Calculated properties

C4S6 (space group #14), (010) plane strained biaxially by -3%, remaining dimensions unchanged
functional: TASK
remark: doubtful
effective mass of electrons: 1.70 m_0

C2H4P4 (space group #9)
functional: MS-B86bl
remark: doubtful
effective mass of electrons: 5.18 m_0

C3H3BrN2O3 (space group #11)
functional: r2SCAN+D3(BJ)
effective mass of electrons: 4.57 m_0

C16H14IN3Te2 (space group #1)
functional: r2SCAN+rVV10
remark: doubtful: the cell isn't fully relaxed
effective mass of electrons: 3.23 m_0

Tl4HClBr2 (space group P2/m), on the lattice of Cs4HClBr2
functional: r2SCAN-L
remark: doubtful
effective mass of electrons: 0.64 m_0

Ga6AlPSb6 (space group Imm2), -1% biaxial strain in the (001) plane
functional: r2SCAN+rVV10
remark: doubtful
effective mass of electrons: 0.15 m_0

PtC2O4 (space group #14)
functional: r2SCAN meta-GGA
remark: doubtful
effective mass of electrons: 1.96 m_0

C8H6Se2 (space group #14)
functional: MGGAC
remark: doubtful
effective mass of electrons: 2.53 m_0

In2Ga4SeS5 (space group #8)
functional: r2SCAN+D3(BJ)
effective mass of electrons: 0.20 m_0

C6HCl2N3O6 (space group #5), under 1.5 GPa
functional: r2SCAN+D3(BJ)
remark: doubtful
effective mass of electrons: 4.62 m_0

Ba2Sc2O5 (space group P4/mmm), at 9 GPa
functional: r2SCAN meta-GGA
effective mass of electrons: 0.70 m_0

C8H14O4 (space group #1), +0.5% biaxial strain parallel to (010)
functional: HSE06+D3(BJ)
remark: doubtful
effective mass of electrons: 5.76 m_0

CO2-III (space group Cmce), at 4 GPa
functional: r2SCAN meta-GGA
effective mass of electrons: 1.30 m_0

Ba2SeH2 (space group #139), uniaxial [100] strain of -1.6%
functional: WC
effective mass of electrons: 0.43 m_0

MgMnF6 (space group #149)
functional: AM05
remark: doubtful
effective mass of electrons: 5.03 m_0

Zr3Si5C8 (space group #156)
functional: SCAN
effective mass of electrons: 0.88 m_0